DFT-PBEsol run on In2AsSb [P-4m2] finished: density of states within about 0.2 eV of the Fermi level = 0.408 states/eV per atom
DFT-PBEsol run on Fe3CoNi2 [P4/mmm], +2% biaxial strain in the (001) plane, other dimensions held finished: density of states within about 0.2 eV of the Fermi level = 0.906 states/eV per atom, spin polarisation near the Fermi level = -64.64 %, largest spin moment on one atom = 2.773 μB